Computed values

formula; symmetry; system; theory; result
AlBNP; Pmc2_1, no. 26; -; DFT (r2SCAN); longest Al bond length in the first coordination shell 1.908 angstrom
Hg2InAlI4; P1; +2.25% biaxial strain in the (001) plane; DFT-PBEsol; "longest Al bond length in the first coordination shell 2.588 angstrom; strain perpendicular to the (001) plane -0.920 %"
In4AlN5; Imm2, no. 44; -; DFT (r2SCAN); longest Al bond length in the first coordination shell 1.978 angstrom
AlBN2; Pmc21; -; DFT (r2SCAN); longest Al bond length in the first coordination shell 1.883 angstrom